DFT results

At the PET-OMat-S (machine-learned potential) level, orthorhombic Ga2Al2PSbAs2 (space group Fmm2, orthorhombic) shows a ΔEf of -0.35 eV atom⁻¹.
According to DFT (r2SCAN), orthorhombic gallium scandium indium nitride (GaScInN3) (space group Imm2, orthorhombic) has a ΔEf of -0.72 eV atom⁻¹.
At the hybrid DFT (HSE06) level, monoclinic KRbI2O6 (space group Pm, monoclinic) shows a ΔEf of -0.88 eV atom⁻¹.
According to rVV10, monoclinic BaOCl (space group C2/m, monoclinic) has a ΔEf of -2.42 eV atom⁻¹.
At the MACE-MPA-0 (machine-learned potential) level, orthorhombic cesium magnesium gold sulfide (CsMgAuS2) (space group Cmme, orthorhombic) shows a ΔEf of -1.06 eV atom⁻¹.
According to AM05, triclinic RbAsCl3F (space group P1, triclinic) has a ΔEf of -1.47 eV atom⁻¹.
At the hybrid DFT (HSE06) level, trigonal Ga2B4As3N3 (space group P3m1, trigonal) (remark: doubtful: it includes the strain energy of another functional's geometry) shows a ΔEf of -0.14 eV atom⁻¹.
According to DFT (r2SCAN), tetragonal silver zinc aluminum oxide (AgZn2AlO4) (space group I-42m, tetragonal) has a ΔEf of -1.82 eV atom⁻¹.
At the MS1 level, Mg3ZrRh4 (space group P4/mmm) shows a ΔEf of -0.70 eV atom⁻¹.
At the hybrid DFT (HSE06) level, orthorhombic scandium tin telluride (Sc3SnTe2) (space group Immm, orthorhombic) shows a ΔEf of -1.13 eV atom⁻¹.
At the WC level, tetragonal ordered HfIn0.5Ga0.5 (space group P4/mmm, tetragonal) shows a ΔEf of -0.34 eV atom⁻¹.
At the DFT-PBEsol level, monoclinic cadmium mercury zinc selenide (CdHgZn2Se4) (space group Cm, monoclinic) shows a ΔEf of -0.51 eV atom⁻¹.
According to MS-PBEl, orthorhombic intermetallic SrCa2Ga4 (space group Immm, orthorhombic) has a ΔEf of -0.46 eV atom⁻¹.
According to hybrid DFT (HSE06), LaZnSi (space group Pmmm) (remark: doubtful: it includes the strain energy of another functional's geometry) has a ΔEf of -0.69 eV atom⁻¹.
At the DFT (r2SCAN) level, La2Hf2O7 (space group C2/m) shows a ΔEf of -3.68 eV atom⁻¹.
According to DFT-PBEsol, tetragonal Ag2CuAsS4 (space group I-42m, tetragonal) has a ΔEf of -0.12 eV atom⁻¹.
At the DFT-PBEsol level, cubic Ca3GeO5 (space group P-43m, cubic) shows a ΔEf of -2.65 eV atom⁻¹.
According to PET-OMat-S+D3(BJ) (machine-learned potential), monoclinic In2Al2PAs3 (space group Cm, monoclinic) has a ΔEf of -0.27 eV atom⁻¹.
According to SevenNet-l3i5 (machine-learned potential), hexagonal NaLa2C3O9F (space group P-6m2, hexagonal) has a ΔEf of -2.39 eV atom⁻¹.
According to OFR2, trigonal WSnSe3Te (space group P3m1, trigonal) (remark: doubtful: it includes the strain energy of another functional's geometry) has a ΔEf of -0.19 eV atom⁻¹.
At the DFT (LDA) level, Ba4PC (space group P2/m) (remark: doubtful: it includes the strain energy of another functional's geometry) shows a ΔEf of -0.09 eV atom⁻¹.
According to PET-OMat-S (machine-learned potential), monoclinic Cu2InGaSe3S (space group Cm, monoclinic) has a ΔEf of -0.47 eV atom⁻¹.
According to RPA@r²SCAN, tetragonal intermetallic Rh2PdAl (space group P4/mmm, tetragonal) has a ΔEf of -0.48 eV atom⁻¹.
According to DFT (LDA), tetragonal intermetallic Hf3RuZn2 (space group P4/mmm, tetragonal) has a ΔEf of -0.41 eV atom⁻¹.